Calculated properties

Formula, Theory, Remark, ΔE_ads (negative for stable adsorption) [eV], Formation energy w.r.t. CH4(g) + H2(g) [eV]
CpH adsorbed on Mo/Si-terminated tetragonal MoSi2(110), r2SCAN+rVV10//rev-vdW-DF2, the same calculation in rev-vdW-DF2 missed its lab check, -1.93, 4.84